Task: estimate the HSE06 on r2SCAN+rVV10 geometries result for an unsupported (001) nanosheet comprising 3 cationic layers of orthorhombic Pca21-Hf0.5Zr0.5O2 (polar axis c, Hf and Zr in alternate planes, with 1 × (OH⁻ added on the positive face and H⁺ added on the negative face) per 26 Å² cell) (remark: not checked against measurements).
Answer: γ_surf (mean of both faces, relative to the crystal and free H2O at 0 K) 1.20 J m⁻², relative energy ΔE taking the bulk m-phase (P21/c) and isolated H2O at 0 K as zero 729.3 meV per cation, E(parent bulk) − E(monoclinic P21/c bulk) 67.1 meV per cation and ΔE per surface charge pair added by H2O uptake, vs. the bare slab (negative if favorable) -3.142 eV

Task: estimate the PBEsol on r2SCAN+rVV10 geometries result for a free-standing (001) film of 3 cation layers cut from monoclinic (P21/c) ZrO2 (bare) (remark: not checked against measurements; it may have no barrier to the lower form; only metastable).
Answer: γ_surf (mean of both faces) 1.71 J m⁻², total energy relative to the bulk m-phase (P21/c) 956.1 meV per cation and absolute difference in E_vac between the top and bottom surfaces 0.24 eV

Q: What does PBEsol on r2SCAN+rVV10 geometries give for a free-standing (010) film of 6 cation layers cut from polar orthorhombic (Pca21) HfO2 (polar axis c, with 1 HF taken up on each face per 26 Å² cell) (remark: not checked against measurements)?
A: The γ_surf (mean of both faces, relative to the crystal and free HF at 0 K) is 0.51 J m⁻², the relative energy ΔE taking the bulk m-phase (P21/c) and isolated HF at 0 K as zero is 199.2 meV per cation, the E(parent bulk) − E(monoclinic P21/c bulk) is 60.0 meV per cation and the average adsorption energy E_ads per HF molecule, referenced to the clean slab (negative if favourable) is -2.312 eV.